PBE+D3(BJ) run on cadmium sulphide (CdS) in #187 finished: total energy per atom referenced to the zinc-blende (B3) structure = 260.7 meV/atom
DFT (LDA) run on GaP in P63/mmc (remark: doubtful: it includes the strain energy of another functional's geometry) finished: total energy per atom referenced to the zinc-blende (B3) structure = 391.3 meV/atom
r2SCAN+rVV10 run on zinc selenide (ZnSe) in #129 (remark: doubtful: it includes the strain energy of another functional's geometry) finished: total energy per atom referenced to the zinc-blende (B3) structure = 196.2 meV/atom